Computed values

When hexagonal ZnO(0001)A grown on wurtz-stannite AgCd₂GaS₄(110), fit 2 is calculated with r2SCAN+rVV10 with HSE06 band edges, the valence offset (film less substrate) is -0.845 eV and the conduction offset (film less substrate) is -0.549 eV.

We ran r2SCAN+rVV10 with HSE06 band edges on zinc-blende ZnTe(111)A grown on trigonal Ge₂Sb₂Te₅(0001), fit 2 and found that its valence offset (film less substrate) is 0.180 eV and its conduction offset (film less substrate) is 1.88 eV.

When P21/m ZrS3(001) on R-3m Sr3P2O8(01-12) is calculated with r2SCAN+rVV10 with HSE06 band edges, the valence offset (film less substrate) is 0.379 eV and the conduction offset (film less substrate) is -5.19 eV.

We ran r2SCAN+rVV10 with HSE06 band edges on cubic GaN(110) grown on cubic ScAuSn(110) and found that its valence offset (film less substrate) is -2.75 eV and its conduction offset (film less substrate) is 0.0964 eV.

We ran r2SCAN+rVV10 with HSE06 band edges on cubic GaAs(110) grown on cubic ZnGa₂O₄(110) and found that its valence offset (film less substrate) is 3.33 eV and its conduction offset (film less substrate) is 0.218 eV.

We ran r2SCAN+rVV10 with HSE06 band edges on cubic ZnSe(111)A grown on trigonal AgScSe₂(0001) and found that its valence offset (film less substrate) is -0.284 eV and its conduction offset (film less substrate) is 0.707 eV.

We ran r2SCAN+rVV10 with HSE06 band edges on cubic NaCl(100) grown on orthorhombic Bi₂TeO₆(010) and found that its valence offset (film less substrate) is -0.790 eV and its conduction offset (film less substrate) is 2.93 eV.

When tetragonal AgLaOS(001) grown on double perovskite Ca₃WO₆(001) is calculated with r2SCAN+rVV10 with HSE06 band edges, the valence offset (film less substrate) is 2.24 eV and the conduction offset (film less substrate) is 0.0153 eV.

When P63mc AlN(10-10) on Fm-3m TbN(100) is calculated with r2SCAN+rVV10 with HSE06 band edges (remark: 4f levels left out), the valence offset (film less substrate) is -1.43 eV and the conduction offset (film less substrate) is 3.48 eV.

When cubic CaO(100) grown on TiO₂(100) (P4₂/mnm), fit 2 is calculated with r2SCAN+rVV10 with HSE06 band edges, the valence offset (film less substrate) is 2.22 eV and the conduction offset (film less substrate) is 4.16 eV.

We ran r2SCAN+rVV10 with HSE06 band edges on orthorhombic PdSe₂(001) grown on rhombohedral BaTiO₃(112̄0) and found that its valence offset (film less substrate) is 1.86 eV.

We ran r2SCAN+rVV10 with HSE06 band edges on cubic GaSb(110) grown on cubic BeSe(110) and found that its valence offset (film less substrate) is 1.95 eV and its conduction offset (film less substrate) is -0.771 eV.

When hexagonal ZnO(112̄0) grown on tetragonal CuBSe₂(101) is calculated with r2SCAN+rVV10 with HSE06 band edges, the valence offset (film less substrate) is -1.90 eV and the conduction offset (film less substrate) is -1.72 eV.

We ran r2SCAN+rVV10 with HSE06 band edges on cubic SrTe(100) grown on trigonal BaMg₂Bi₂(101̄1) and found that its valence offset (film less substrate) is -1.58 eV and its conduction offset (film less substrate) is 0.0460 eV.

When cubic CeO₂(111) grown on cubic AlP(111)A, fit 2 is calculated with r2SCAN+rVV10 with HSE06 band edges, the valence offset (film less substrate) is -2.11 eV and the conduction offset (film less substrate) is -0.896 eV.

We ran r2SCAN+rVV10 with HSE06 band edges on orthorhombic CaSO₄(001) grown on hexagonal AlN(101̄0) and found that its valence offset (film less substrate) is -2.33 eV and its conduction offset (film less substrate) is 0.247 eV.

When trigonal SiO₂(011̄1) grown on trigonal BeF₂(101̄0) is calculated with r2SCAN+rVV10 with HSE06 band edges, the valence offset (film less substrate) is 2.56 eV and the conduction offset (film less substrate) is -0.644 eV.

When orthorhombic Ba₅Sb₄(001) grown on tetragonal Rb₂CaH₄(001) is calculated with r2SCAN+rVV10 with HSE06 band edges, the valence offset (film less substrate) is 2.59 eV and the conduction offset (film less substrate) is -1.12 eV.

We ran r2SCAN+rVV10 with HSE06 band edges on cubic NaF(100) grown on orthorhombic YCuS₂(100) and found that its valence offset (film less substrate) is -4.39 eV and its conduction offset (film less substrate) is 1.80 eV.

When rock-salt MgO(100) grown on stannite Cu₂CdGeTe₄(001) is calculated with r2SCAN+rVV10 with HSE06 band edges, the valence offset (film less substrate) is -2.17 eV and the conduction offset (film less substrate) is 4.00 eV.

We ran r2SCAN+rVV10 with HSE06 band edges on thortveitite-type In₂Si₂O₇(110) grown on cubic Si(111) and found that its valence offset (film less substrate) is -3.74 eV and its conduction offset (film less substrate) is -0.0808 eV.

We ran r2SCAN+rVV10 with HSE06 band edges on scheelite-type CaZnF₄(001) grown on orthorhombic GeAsSe(001) and found that its valence offset (film less substrate) is -3.88 eV and its conduction offset (film less substrate) is 1.66 eV.

When rhombohedral BaSiF₆(101̄0) grown on cubic Cs₂SnCl₆(100), fit 2 is calculated with r2SCAN+rVV10 with HSE06 band edges, the valence offset (film less substrate) is -3.19 eV and the conduction offset (film less substrate) is 3.21 eV.

When cubic BaTe(100) grown on tetragonal Sr₄P₂O(001), fit 2 is calculated with r2SCAN+rVV10 with HSE06 band edges, the valence offset (film less substrate) is -0.655 eV and the conduction offset (film less substrate) is -0.517 eV.

When Fm-3m Li2O(111) on Pnma SrZnO2(100), fit 2 is calculated with r2SCAN+rVV10 with HSE06 band edges, the valence offset (film less substrate) is -0.403 eV and the conduction offset (film less substrate) is 2.41 eV.

We ran r2SCAN+rVV10 with HSE06 band edges on cubic Na₂S(111) grown on rhombohedral KHoS₂(0001) (remark: 4f levels left out) and found that its valence offset (film less substrate) is 0.0709 eV and its conduction offset (film less substrate) is 0.477 eV.

When Fm-3m CaO(100) on I4/mmm Ba2PbO4(001) is calculated with r2SCAN+rVV10 with HSE06 band edges, the valence offset (film less substrate) is 0.148 eV and the conduction offset (film less substrate) is 3.05 eV.

When hexagonal CdSe(0001)A grown on rhombohedral Bi₂GeTe₄(0001) is calculated with r2SCAN+rVV10 with HSE06 band edges, the valence offset (film less substrate) is -0.116 eV and the conduction offset (film less substrate) is 0.998 eV.

When cubic BeSe(110) grown on tetragonal ZrO₂(100) is calculated with r2SCAN+rVV10 with HSE06 band edges, the valence offset (film less substrate) is 3.14 eV and the conduction offset (film less substrate) is 0.784 eV.

We ran r2SCAN+rVV10 with HSE06 band edges on Pnma BaCl2(100) on Fd-3m Si(111) and found that its valence offset (film less substrate) is -4.00 eV and its conduction offset (film less substrate) is 1.14 eV.

We ran r2SCAN+rVV10 with HSE06 band edges on Fm-3m CaSe(100) on Fm-3m NiO(100) and found that its valence offset (film less substrate) is 1.35 eV and its conduction offset (film less substrate) is -0.429 eV.

We ran r2SCAN+rVV10 with HSE06 band edges on Pm-3m KMgF3(110) on P-3m1 CaMg2As2(0001) and found that its valence offset (film less substrate) is -7.30 eV and its conduction offset (film less substrate) is 0.654 eV.